r²SCAN with semicore states gives an O atom (bonded to 1 In, 2 Ga and 1 Zn at 1.87 to 2.19 Å) in InGaZnO4 in the amorphous state (defect-free quenched configuration #6) (remark: such values missed their lab check; a learned potential made the glass; the sign means little, as η is near 1) a ¹⁷O C_Q of 2.13 MHz.